Crystal	Case	Functional	Remark	Ground-state Bader charge of O [e]	O Bader charge (core-hole state, incl. hole charge) [e]	Bader electrons gained by the adsorbate upon core-hole creation (overestimates the charge transfer)
a-SiO₂ with OH coverage of 4.1 nm⁻²	O atom (in a molecule with no bond to the surface; bonded to S; accepting an H bond from O; one of 2 alike) of intact adsorbed MeSO3H, coverage 0.69 per nm²	r²SCAN on r²SCAN+rVV10 geometries	one small patch, and a learned potential made the glass; the surface is metastable, as it has a lower form	-1.33	-0.74	0.09